{"formula": "Li5PS", "sg": "P4/mmm, tetragonal", "xc": "DFT-PBEsol", "lowest zone-centre optic mode frequency (negative when imaginary) [cm⁻¹]": 166.3, "mean high-frequency relative permittivity": 5.836, "average κ_L at 300 K [W/mK]": 3.815, "phonon thermal conductivity perpendicular to the c-axis at 300 K [W/mK]": 3.736, "κ_L along the c axis at 300 K [W/mK]": 3.975, "isotopically pure lattice thermal conductivity κ_pure at 300 K, averaged over x, y and z [W/mK]": 3.860}
{"formula": "NaICl2", "sg": "C2/c", "case": "-1% biaxial strain in the (001) plane", "xc": "DFT-r2SCAN", "lowest zone-centre optic mode frequency (negative when imaginary) [cm⁻¹]": 29.32}
{"formula": "1T-titanium ditelluride", "case": "[1-100]–[11-20] shear strain: +4.5%", "xc": "DFT (LDA)", "lowest zone-centre optic mode frequency (negative when imaginary) [cm⁻¹]": 102.2}
{"formula": "NbWSe2Te2", "sg": "P3m1, trigonal", "xc": "rVV10", "lowest zone-centre optic mode frequency (negative when imaginary) [cm⁻¹]": 18.97}
{"formula": "TaB2F8", "sg": "C2/m, monoclinic", "xc": "r2SCAN+rVV10", "lowest zone-centre optic mode frequency (negative when imaginary) [cm⁻¹]": 55.62}
{"formula": "α-VIr", "sg": "Cmmm, orthorhombic", "case": "uniaxial strain ε = +1.2% along [010]", "xc": "PET-OMat-S (machine-learned potential)", "lowest zone-centre optic mode frequency (negative when imaginary) [cm⁻¹]": 104.2}
{"formula": "ordered AlAs0.6Sb0.4", "sg": "Imm2, orthorhombic", "case": "(001) in-plane biaxial strain of +3%", "xc": "DFT-r2SCAN", "lowest zone-centre optic mode frequency (negative when imaginary) [cm⁻¹]": 67.27, "average κ_L at 300 K [W/mK]": 33.06, "isotopically pure lattice thermal conductivity κ_pure at 300 K, averaged over x, y and z [W/mK]": 33.78}
{"formula": "W2RuNi", "sg": "Pmm2", "case": "+2% uniaxial strain along [001], other dimensions held", "xc": "DFT-r2SCAN", "lowest zone-centre optic mode frequency (negative when imaginary) [cm⁻¹]": 70.96}
{"formula": "ordered Mg0.5Zn0.5SiAs2", "sg": "Pc, monoclinic", "xc": "PET-OMat-S (machine-learned potential)", "lowest zone-centre optic mode frequency (negative when imaginary) [cm⁻¹]": 55.40}
{"formula": "C54 titanium disilicide", "sg": "Fddd, orthorhombic", "case": "(001) in-plane biaxial strain of -3.6%, no out-of-plane cell relaxation", "xc": "MACE-MPA-0 (machine-learned potential)", "lowest zone-centre optic mode frequency (negative when imaginary) [cm⁻¹]": 197.4}
{"formula": "strontium metatantalate", "sg": "P4/mmm, tetragonal", "xc": "DFT-PBEsol", "lowest zone-centre optic mode frequency (negative when imaginary) [cm⁻¹]": 67.87, "mean high-frequency relative permittivity": 5.265, "static refractive index n(0) averaged over directions": 2.295, "birefringence n_∥ − n_⊥ relative to the optic axis": -0.015}
{"formula": "Fe3GaAl2", "sg": "P4/mmm, tetragonal", "case": "(001) in-plane biaxial strain of -2.4%", "xc": "PET-OMat-S (machine-learned potential)", "lowest zone-centre optic mode frequency (negative when imaginary) [cm⁻¹]": 125.8}
{"formula": "Bi4Se3O4", "sg": "Amm2, orthorhombic", "case": "(010) in-plane biaxial strain of -3.6%", "xc": "DFT-PBEsol", "lowest zone-centre optic mode frequency (negative when imaginary) [cm⁻¹]": 29.21}
{"formula": "ordered AlP0.5As0.25Sb0.25", "sg": "Pmm2, orthorhombic", "xc": "GFN1-xTB (tight binding)", "lowest zone-centre optic mode frequency (negative when imaginary) [cm⁻¹]": 37.92}
{"formula": "CsRbMg2Bi2", "sg": "P4mm", "xc": "DFT (LDA)", "lowest zone-centre optic mode frequency (negative when imaginary) [cm⁻¹]": 48.63}
{"formula": "Sb2S2Se", "sg": "R-3m", "case": "at 1 GPa", "xc": "rev-vdW-DF2", "lowest zone-centre optic mode frequency (negative when imaginary) [cm⁻¹]": 58.79}
{"formula": "CoMoN2", "sg": "P6_3/mmc, hexagonal", "case": "lattice fixed to that of CdMoN2", "xc": "DFT-PBEsol", "lowest zone-centre optic mode frequency (negative when imaginary) [cm⁻¹]": -139.8}
{"formula": "ordered MgSe0.5Te0.5", "sg": "R-3m, rhombohedral", "case": "uniaxial strain ε = +1% along [1-100]", "xc": "DFT-PBEsol", "lowest zone-centre optic mode frequency (negative when imaginary) [cm⁻¹]": 74.84, "average κ_L at 300 K [W/mK]": 2.465, "phonon thermal conductivity perpendicular to the c-axis at 300 K [W/mK]": 2.327, "κ_L along the c axis at 300 K [W/mK]": 2.740, "isotopically pure lattice thermal conductivity κ_pure at 300 K, averaged over x, y and z [W/mK]": 2.496}
{"formula": "Ca8Cu3Ag", "sg": "P422", "xc": "DFT-r2SCAN", "lowest zone-centre optic mode frequency (negative when imaginary) [cm⁻¹]": -63.11}
{"formula": "CsPdH3", "sg": "P6_3/mmc, hexagonal", "xc": "MACE-MPA-0 (machine-learned potential)", "lowest zone-centre optic mode frequency (negative when imaginary) [cm⁻¹]": 12.09}
{"formula": "ordered MgS0.25Se0.75", "sg": "Pm-3m, cubic", "case": "uniaxial strain ε = -1.6% along [110]", "xc": "DFT-r2SCAN", "lowest zone-centre optic mode frequency (negative when imaginary) [cm⁻¹]": 73.92}
{"formula": "BaCa2Br6", "sg": "P-31m, trigonal", "case": "uniaxial strain ε = -1.2% along [0001]", "xc": "DFT-HSE06", "lowest zone-centre optic mode frequency (negative when imaginary) [cm⁻¹]": 26.40}
{"formula": "BaScCuTe3", "sg": "Cmcm", "xc": "DFT-PBEsol", "lowest zone-centre optic mode frequency (negative when imaginary) [cm⁻¹]": 40.44}
{"formula": "Ba3Sr3As2PBr3", "sg": "Cm, monoclinic", "case": "(010) in-plane biaxial strain of +2.4%", "xc": "DFT-PBEsol", "lowest zone-centre optic mode frequency (negative when imaginary) [cm⁻¹]": 48.32}